| Compound | Symmetry | Case | Theory | Calculated electronic band gap [eV] |
|---|---|---|---|---|
| AgZn4Al2 | C2/m, monoclinic | lattice fixed to that of MgZn4Al2 | PBEsol | 0.0 |
| YBiO2I2 | P4mm, tetragonal | biaxial ε_∥ = +3%, (001) plane | evGW@r2SCAN | 3.3 |